{"formula": "Si_Al at the (211) twin boundary in θ-CuAl₂", "case": "1 solute atom per 0.74 nm²", "xc": "DFT-r2SCAN", "remark": "not checked against measurements", "energy of the solute at its most stable segregation site minus that on a substitutional site in bulk CuAl₂ [eV]": -0.09}